Calculated properties

Q: What does DFT (r2SCAN) give for Au4Ge3P5 in Pc?
A: The computed energy gap is 0.0 eV.

Task: estimate the hybrid DFT (HSE06) result for Ca4Lu2O7 in P-1.
Answer: computed energy gap 5.5 eV

Q: What does hybrid DFT (HSE06) give for KCuZrTeSe2 in Pnma?
A: The computed energy gap is 0.5 eV.

Q: What does r2SCAN+rVV10 give for LiAl7As6S2 in Pbam?
A: The computed energy gap is 2.1 eV.

Q: What does DFT (r2SCAN) give for GdZr6MoO16 in I422?
A: The computed energy gap is 1.2 eV.

Q: What does r2SCAN+rVV10 give for CsGa(SeO4)2 in C2/m?
A: The computed energy gap is 3.8 eV.

Q: What does hybrid DFT (HSE06) give for RuC53 in F-43m?
A: The computed energy gap is 3.8 eV.

Task: estimate the DD-RSH-CAM result for Mg3BeS4 in Pmn21.
Answer: computed energy gap 5.7 eV